Formula, Case, Theory, Remark, +2/+1 trap level above the valence band edge of 4H-SiC [eV], +1/-1 trap level above the valence band edge of 4H-SiC [eV]
Si vacancy near the interface of SiO2 on 4H-SiC(11-20), "2.2 Å into the 4H-SiC from interface 2, at a site bonded to 4 C", HISS, one site in one model; the defect moves or rebonds away from this site; includes a wider rearrangement of the stack; the same calculation in HSE06 missed its lab check, 1.35, 2.67